First-principles data

When an adlayer of chd on Ru(0001) (1.02 nm² cell, chd: 1,3-cyclohexadiene) is calculated with rev-vdW-DF2 (remark: not checked against measurements; a forced packing, past saturation), the adsorption energy per adsorbate averaged over the adlayer, 3.9 per square nanometre, negative if bound is -1.22 eV and the adsorption energy per adsorbate averaged over the adlayer, 4.9 per square nanometre, negative if bound is -0.36 eV.
We ran RPBE//rev-vdW-DF2 on an adlayer of 1,5-cyclooctadiene on the Rh(211) surface (1.78 nm² cell, cod: 1,5-cyclooctadiene) (remark: not checked against measurements; a forced packing, past saturation) and found that its adsorption energy per adsorbate averaged over the adlayer, 3.4 per square nanometre, negative if bound is 0.50 eV.
When NO-covered Mo(110) (simulation cell of 1.12 nm² in the surface plane) is calculated with rev-vdW-DF2, the adsorption energy per adsorbate averaged over the adlayer, 0.9 per square nanometre, negative if bound is -3.82 eV, the adsorption energy per adsorbate averaged over the adlayer, 3.6 per square nanometre, negative if bound is -3.89 eV, the adsorption energy per adsorbate averaged over the adlayer, 5.3 per square nanometre, negative if bound is -3.71 eV, the adsorption energy per adsorbate averaged over the adlayer, 7.1 per square nanometre, negative if bound is -3.46 eV, the adsorption energy per adsorbate averaged over the adlayer, 8.9 per square nanometre, negative if bound is -3.15 eV and the adsorption energy per adsorbate averaged over the adlayer, 10.7 per square nanometre, negative if bound is -2.94 eV.
When an adlayer of NH3 on Si-terminated TiSi2(111) in the C54 phase (simulation cell of 1.36 nm² in the surface plane) is calculated with optB88-vdW//rev-vdW-DF2 (remark: not checked against measurements), the adsorption energy per adsorbate averaged over the adlayer, 0.7 per square nanometre, negative if bound is -0.69 eV, the adsorption energy per adsorbate averaged over the adlayer, 2.9 per square nanometre, negative if bound is -0.51 eV and the adsorption energy per adsorbate averaged over the adlayer, 4.4 per square nanometre, negative if bound is -0.40 eV.
We ran optB88-vdW//rev-vdW-DF2 on an adlayer of CH3 on Al/Rh-terminated RhAl(110) (1.01 nm² cell) (remark: not checked against measurements) and found that its adsorption energy per adsorbate averaged over the adlayer, 9.9 per square nanometre, negative if bound is -1.56 eV and its adsorption energy per adsorbate averaged over the adlayer, 10.9 per square nanometre, negative if bound is -1.37 eV.
We ran optB88-vdW//rev-vdW-DF2 on an adlayer of NO on Si-terminated ZrSi2(021) (axes c < a < b) (0.92 nm² cell) (remark: not checked against measurements; the surface itself rearranges; at best metastable in rev-vdW-DF2; lies above a mixture of thinner and denser layers in rev-vdW-DF2) and found that its adsorption energy per adsorbate averaged over the adlayer, 4.4 per square nanometre, negative if bound is -2.58 eV and its adsorption energy per adsorbate averaged over the adlayer, 6.6 per square nanometre, negative if bound is -2.48 eV.
We ran r2SCAN+rVV10//rev-vdW-DF2 on surface-bound CO on the mixed Co/Si-terminated (100) plane of CoSi (simulation cell of 1.17 nm² in the surface plane) (remark: not checked against measurements; at best metastable in rev-vdW-DF2; a forced packing, past saturation; the slab's lower magnetic state isn't used) and found that its adsorption energy per adsorbate averaged over the adlayer, 14.5 per square nanometre, negative if bound is -0.89 eV.
We ran RPBE//rev-vdW-DF2 on an adsorbed PF3 layer on Mo–N-terminated β-phase Mo2N(001) (simulation cell of 1.08 nm² in the surface plane) (remark: not checked against measurements; a forced packing, past saturation) and found that its adsorption energy per adsorbate averaged over the adlayer, 6.5 per square nanometre, negative if bound is 0.15 eV.
When an adlayer of CH3 on Al/Ni-terminated NiAl(110) (0.94 nm² cell) is calculated with rev-vdW-DF2 (remark: not checked against measurements), the adsorption energy per adsorbate averaged over the adlayer, 1.1 per square nanometre, negative if bound is -1.69 eV, the adsorption energy per adsorbate averaged over the adlayer, 7.5 per square nanometre, negative if bound is -1.74 eV, the adsorption energy per adsorbate averaged over the adlayer, 8.5 per square nanometre, negative if bound is -1.76 eV, the adsorption energy per adsorbate averaged over the adlayer, 9.6 per square nanometre, negative if bound is -1.66 eV and the adsorption energy per adsorbate averaged over the adlayer, 10.7 per square nanometre, negative if bound is -1.53 eV.
When an adlayer of CO on Sc/Si-terminated ScSi(010) (axes c < a < b) (1.16 nm² cell) is calculated with rev-vdW-DF2 (remark: not checked against measurements; the surface itself rearranges; the program warned about an electronic state), the adsorption energy per adsorbate averaged over the adlayer, 13.8 per square nanometre, negative if bound is -0.89 eV.
We ran RPBE//rev-vdW-DF2 on CH3 on γ-phase TiAl(110) with Al termination (simulation cell of 1.37 nm² in the surface plane) (remark: not checked against measurements; the surface itself rearranges; at best metastable in rev-vdW-DF2; may be far too high, as forms that rebuild the surface were set aside) and found that its adsorption energy per adsorbate averaged over the adlayer, 12.4 per square nanometre, negative if bound is -1.07 eV.
We ran RPBE//rev-vdW-DF2 on AlF-covered Ir(211) (simulation cell of 1.09 nm² in the surface plane) (remark: not checked against measurements) and found that its adsorption energy per adsorbate averaged over the adlayer, 16.4 per square nanometre, negative if bound is -2.75 eV.
We ran optB88-vdW//rev-vdW-DF2 on PF3/RhSi(011) adlayer system with Si termination (MnP-type, b < a < c) (simulation cell of 1.58 nm² in the surface plane) (remark: not checked against measurements) and found that its adsorption energy per adsorbate averaged over the adlayer, 0.6 per square nanometre, negative if bound is -1.17 eV, its adsorption energy per adsorbate averaged over the adlayer, 1.3 per square nanometre, negative if bound is -1.18 eV, its adsorption energy per adsorbate averaged over the adlayer, 1.9 per square nanometre, negative if bound is -1.19 eV, its adsorption energy per adsorbate averaged over the adlayer, 2.5 per square nanometre, negative if bound is -1.20 eV, its adsorption energy per adsorbate averaged over the adlayer, 3.2 per square nanometre, negative if bound is -1.14 eV and its adsorption energy per adsorbate averaged over the adlayer, 3.8 per square nanometre, negative if bound is -1.10 eV.
When an adlayer of NO on Cu(111) (0.9 nm² cell) is calculated with optB88-vdW//rev-vdW-DF2, the adsorption energy per adsorbate averaged over the adlayer, 14.4 per square nanometre, negative if bound is -1.08 eV and the adsorption energy per adsorbate averaged over the adlayer, 17.7 per square nanometre, negative if bound is -0.92 eV.
We ran RPBE//rev-vdW-DF2 on an adlayer of iPr-dad on Ni(111) (1.32 nm² cell, iPr-dad: 1,4-diisopropyl-1,4-diazabutadiene) (remark: not checked against measurements; a forced packing, past saturation) and found that its adsorption energy per adsorbate averaged over the adlayer, 3.0 per square nanometre, negative if bound is 2.14 eV.
When the NH3* adlayer on Ni–Si-terminated NiSi(010) (cell axes b < a < c) (simulation cell of 1.16 nm² in the surface plane) is calculated with rev-vdW-DF2 (remark: not checked against measurements), the adsorption energy per adsorbate averaged over the adlayer, 0.9 per square nanometre, negative if bound is -1.11 eV, the adsorption energy per adsorbate averaged over the adlayer, 3.5 per square nanometre, negative if bound is -0.93 eV, the adsorption energy per adsorbate averaged over the adlayer, 5.2 per square nanometre, negative if bound is -0.72 eV and the adsorption energy per adsorbate averaged over the adlayer, 6.9 per square nanometre, negative if bound is -0.60 eV.
We ran rev-vdW-DF2 on the CO adlayer on the Si-terminated Mo5Si3(110) surface (simulation cell of 1.01 nm² in the surface plane) (remark: not checked against measurements; a forced packing, past saturation) and found that its adsorption energy per adsorbate averaged over the adlayer, 12.9 per square nanometre, negative if bound is -0.77 eV and its adsorption energy per adsorbate averaged over the adlayer, 14.9 per square nanometre, negative if bound is -0.61 eV.
When the NO adlayer on the Al-terminated Al3Ti(110) surface (simulation cell of 1.4 nm² in the surface plane) is calculated with RPBE//rev-vdW-DF2 (remark: not checked against measurements; the surface itself rearranges; at best metastable in rev-vdW-DF2), the adsorption energy per adsorbate averaged over the adlayer, 2.9 per square nanometre, negative if bound is -2.09 eV and the adsorption energy per adsorbate averaged over the adlayer, 5.7 per square nanometre, negative if bound is -1.82 eV.
When N-terminated ε-TaN(10-11) with an adsorbed layer of CO (simulation cell of 1.12 nm² in the surface plane) is calculated with optB88-vdW//rev-vdW-DF2 (remark: not checked against measurements; the surface itself rearranges; at best metastable in rev-vdW-DF2; a forced packing, past saturation), the adsorption energy per adsorbate averaged over the adlayer, 15.2 per square nanometre, negative if bound is -0.50 eV.
We ran optB88-vdW//rev-vdW-DF2 on AlCl-covered Co(0001) (simulation cell of 0.85 nm² in the surface plane) (remark: not checked against measurements; at best metastable in rev-vdW-DF2; a forced packing, past saturation) and found that its adsorption energy per adsorbate averaged over the adlayer, 12.9 per square nanometre, negative if bound is -1.70 eV.
When an adlayer of tmeda on Co/Si-terminated CoSi2(110) (1.21 nm² cell, tmeda: tetramethylethylenediamine) is calculated with RPBE//rev-vdW-DF2 (remark: not checked against measurements), the adsorption energy per adsorbate averaged over the adlayer, 0.8 per square nanometre, negative if bound is 0.12 eV, the adsorption energy per adsorbate averaged over the adlayer, 1.6 per square nanometre, negative if bound is 0.50 eV and the adsorption energy per adsorbate averaged over the adlayer, 2.5 per square nanometre, negative if bound is 0.43 eV.
When the NO adlayer on the Si-terminated TaSi2(10-12) surface (simulation cell of 1.53 nm² in the surface plane) is calculated with r2SCAN+rVV10//rev-vdW-DF2 (remark: not checked against measurements; the surface itself rearranges; at best metastable in rev-vdW-DF2; a forced packing, past saturation), the adsorption energy per adsorbate averaged over the adlayer, 10.5 per square nanometre, negative if bound is -1.87 eV.
When surface-bound CO on the mixed Ru/Si-terminated (110) plane of RuSi with the CsCl crystal structure (simulation cell of 0.97 nm² in the surface plane) is calculated with optB88-vdW//rev-vdW-DF2 (remark: not checked against measurements), the adsorption energy per adsorbate averaged over the adlayer, 12.3 per square nanometre, negative if bound is -1.01 eV.
We ran rev-vdW-DF2 on a layer of adsorbed NO on Si-terminated hexagonal MoSi2(10-11) (simulation cell of 1.07 nm² in the surface plane) (remark: not checked against measurements; the surface itself rearranges; at best metastable in rev-vdW-DF2) and found that its adsorption energy per adsorbate averaged over the adlayer, 4.7 per square nanometre, negative if bound is -2.31 eV, its adsorption energy per adsorbate averaged over the adlayer, 6.6 per square nanometre, negative if bound is -2.08 eV, its adsorption energy per adsorbate averaged over the adlayer, 7.5 per square nanometre, negative if bound is -1.96 eV and its adsorption energy per adsorbate averaged over the adlayer, 9.4 per square nanometre, negative if bound is -1.83 eV.
When an adlayer of CO on Ni-terminated δ-Ni2Si(100) (axes b < a < c) (1.05 nm² cell) is calculated with rev-vdW-DF2 (remark: not checked against measurements; at best metastable in rev-vdW-DF2; a forced packing, past saturation), the adsorption energy per adsorbate averaged over the adlayer, 15.3 per square nanometre, negative if bound is -0.62 eV.
We ran RPBE//rev-vdW-DF2 on CO overlayer on θ-CuAl2(001) with Al termination (simulation cell of 1.46 nm² in the surface plane) (remark: not checked against measurements; the surface itself rearranges; at best metastable in rev-vdW-DF2; lies above a mixture of thinner and denser layers in rev-vdW-DF2) and found that its adsorption energy per adsorbate averaged over the adlayer, 8.2 per square nanometre, negative if bound is -0.09 eV and its adsorption energy per adsorbate averaged over the adlayer, 13.7 per square nanometre, negative if bound is 0.00 eV.
When CO adlayer on the Si-terminated WSi2(112) surface (tetragonal phase) (simulation cell of 1.24 nm² in the surface plane) is calculated with RPBE//rev-vdW-DF2 (remark: not checked against measurements; at best metastable in rev-vdW-DF2; a forced packing, past saturation), the adsorption energy per adsorbate averaged over the adlayer, 12.9 per square nanometre, negative if bound is 0.24 eV.
When the PF3 adlayer on the Si-terminated Mo3Si(110) surface (simulation cell of 1.35 nm² in the surface plane) is calculated with optB88-vdW//rev-vdW-DF2 (remark: not checked against measurements), the adsorption energy per adsorbate averaged over the adlayer, 0.7 per square nanometre, negative if bound is -1.43 eV, the adsorption energy per adsorbate averaged over the adlayer, 1.5 per square nanometre, negative if bound is -1.43 eV, the adsorption energy per adsorbate averaged over the adlayer, 2.2 per square nanometre, negative if bound is -1.43 eV, the adsorption energy per adsorbate averaged over the adlayer, 3.0 per square nanometre, negative if bound is -1.40 eV, the adsorption energy per adsorbate averaged over the adlayer, 3.7 per square nanometre, negative if bound is -1.36 eV and the adsorption energy per adsorbate averaged over the adlayer, 4.4 per square nanometre, negative if bound is -1.31 eV.
When surface-bound AlF on the mixed Al/Ir-terminated (110) plane of IrAl (simulation cell of 1.02 nm² in the surface plane) is calculated with RPBE//rev-vdW-DF2 (remark: not checked against measurements; the surface itself rearranges; at best metastable in rev-vdW-DF2), the adsorption energy per adsorbate averaged over the adlayer, 12.7 per square nanometre, negative if bound is -1.96 eV.
When PF3 adsorbed on PtSi(011) with Si termination (axes b < a < c) (simulation cell of 1.58 nm² in the surface plane) is calculated with optB88-vdW//rev-vdW-DF2 (remark: not checked against measurements), the adsorption energy per adsorbate averaged over the adlayer, 0.6 per square nanometre, negative if bound is -0.45 eV and the adsorption energy per adsorbate averaged over the adlayer, 5.1 per square nanometre, negative if bound is -0.58 eV.
We ran optB88-vdW//rev-vdW-DF2 on surface-bound CH3 on the mixed Al/Co-terminated (110) plane of CoAl (simulation cell of 0.91 nm² in the surface plane) (remark: not checked against measurements; a forced packing, past saturation) and found that its adsorption energy per adsorbate averaged over the adlayer, 13.2 per square nanometre, negative if bound is -1.06 eV.
When NH3-covered W(110) (simulation cell of 1.14 nm² in the surface plane) is calculated with optB88-vdW//rev-vdW-DF2 (remark: at best metastable in rev-vdW-DF2; the program warned about an electronic state), the adsorption energy per adsorbate averaged over the adlayer, 8.8 per square nanometre, negative if bound is -0.56 eV.